DFT-r2SCAN run on CaN7 [R-3m, #166] finished: calculated density = 1.34 g cm⁻³, E_hull (compound itself excluded from the hull) = 81 meV atom⁻¹, cohesive energy = 4.62 eV/atom, density of states at the Fermi energy = 0.41 per eV per atom
DFT-r2SCAN run on BaCaSn2 [Pmn21], (011) surface finished: E_surf = 0.56 J/m^2
r²SCAN+rVV10 run on NaCaSb [P-62m] finished: atomic volume = 28.5 Å³/atom
OFR2 run on NiAsP [P2_13, #198] finished: net magnetization = 0.00 μB/atom